DFT results

ZnGa10Al2As2Se13 (Cm)
functional: r²SCAN+rVV10
volume: 24.1 Å³/atom

Na5AgP2 (Pmn21)
functional: r²SCAN
volume: 22.8 Å³/atom